First-principles data

| Formula | Symmetry | Case | Theory | Result |
|---|---|---|---|---|
| Ni3Zn3GaAs | Amm2 | - | PET-OMat-S (machine-learned potential) | V/N 13 Å^3/atom |
| HfMoTe4 | - | nanosheet, biaxial in-plane strain ε = +1.6% | LDA | calculated E_gap 0.0 eV |
| vacancy-ordered double perovskite Rb2SnBr6 | - | -0.5% (110) biaxial strain | PBE | calculated E_gap 1.3 eV |
| NbSn3S8 | - | nanosheet, biaxial in-plane strain ε = -1% | CHGNet 0.3.0 (machine-learned potential) | strain energy per atom 1.100 meV per atom; mean in-plane stress (σxx + σyy)/2 (negative in compression) -0.464 N/m |